crystal & symmetry & case & functional & result & measured \\
\hline
CdGeBr$_4$ & C2/m, No. 12 & - & rev-vdW-DF2 & calculated E$_g$ (direct) 2.722 eV & - \\
GaVO$_4$ & Cmmm, No. 65 & with the lattice vectors of GaTaO$_4$ & DD-RSH-CAM & calculated E$_g$ (direct) 2.237 eV & - \\
Cu2ZnSnS4 & Pmn21 & - & M08-HX & calculated E$_g$ (direct) 4.276 eV; median photon energy hν for optical transitions 9.667 eV & - \\
MgPb2ZnSe4 & I-4 & - & WC & calculated E$_g$ (direct) 1.559 eV & - \\
GeNH6F & R3m & - & DD-RSH-CAM & calculated E$_g$ (direct) 8.886 eV & - \\
Ga$_3$Al$_2$P$_4$Sb & Cm, No. 8 & - & GGA-PBEsol & calculated E$_g$ (direct) 0.895 eV & - \\
Mg$_3$Nb$_2$O$_8$ & C2/m, No. 12 & - & TPSS & calculated E$_g$ (direct) 4.712 eV & - \\
MgCdSn$_4$O$_6$ & Pm, No. 6 & - & HSE06+D3(BJ) & calculated E$_g$ (direct) 1.758 eV & - \\
CdSc$_2$SnO$_6$ & R3, No. 146 & ε_[0001] = -1%, uniaxial & HSE & calculated E$_g$ (direct) 4.308 eV; median photon energy hν for optical transitions 9.473 eV & - \\
Bi2O3 & P31c & - & GGA-PBEsol & calculated E$_g$ (direct) 1.448 eV & Bi2O3 (β, tetragonal, P-421c): band gap = 2.58 eV \\
Ag$_4$AlGa$_3$Te$_8$ & P1, No. 1 & - & vdW-DF-cx & calculated E$_g$ (direct) 0.633 eV & - \\
ordered Si$_{0.5}$Ge$_{0.5}$S$_2$ & I$\bar{4}$, No. 82 & under biaxial strain of -3% in the (100) plane & HSE12s & calculated E$_g$ (direct) 3.957 eV & - \\